Computed values

## amorphous InGaZnO4 of low density (5.53 g/cm³), O atom (bonded to 1 In, 1 Ga and 1 Zn; 3.19 Å from the defect) at an O vacancy holding one H (charge +1; as H on metal; the missing O was bonded to 1 Ga and 3 Zn; nearest metals Ga at 1.9 Å, Zn at 2.1 Å, Zn at 2.7 Å, Zn at 3.3 Å and Zn at 3.4 Å)
LAK on r2SCAN geometries results
remark: such values missed their lab check; a learned potential made the glass
¹⁷O quadrupolar coupling constant C_Q: 4.73 MHz